Calculated properties

[LAK on r²SCAN geometries] amorphous InGaZnO4, O atom (bonded to 2 Ga and 1 Zn; 3.63 Å from the defect) at interstitial H (charge -1; as a hydroxyl; nearest metals Zn at 2.4 Å, Zn at 2.5 Å, Zn at 2.6 Å, In at 2.6 Å and Ga at 2.8 Å) (remark: such values missed their lab check; a learned potential made the glass; it may ionize in a larger cell; metals trap two of the electrons, and in HSE06 such forms are almost never as stable as charge +1): ¹⁷O quadrupolar coupling constant C_Q = 3.96 MHz